crystal  theory  d_min(C–Rh), adsorbate C to surface Rh [Å]  d_min(O–Rh), adsorbate O to surface Rh [Å]  length of the longest C-C bond within the adsorbed species [Å]  largest C-H bond length inside the adsorbate [Å]  intramolecular C–O bond length of the adsorbed species [Å]
CCHCHCHCO/Rh(100) adsorption system  rev-vdW-DF2  1.97  2.22  1.47  1.10  1.32